Calculated properties

According to PBE+D3(BJ), ordered PtTe0.5Se1.5 (space group P2/m, No. 10) has a formation enthalpy of -0.37 eV atom⁻¹.
According to PET-MAD-S 1.6 (machine-learned potential), a rocksalt lead(II) selenide(110) slab (thickness t = 4.3 Å) has a surface energy per unit area of 0.22 J m⁻².
According to HSE06@PBE, a sheet of Bi2InSbTe6 (remark: doubtful) has an ionization potential of 5.21 eV.
According to HSE06, BiSb3SeTe5 (space group Cm, No. 8) has a calculated maximum bandgap in the neighbourhood of the Fermi energy of 0.219 eV and a calculated HOMO-LUMO energy gap ΔE_HL of 0.219 eV.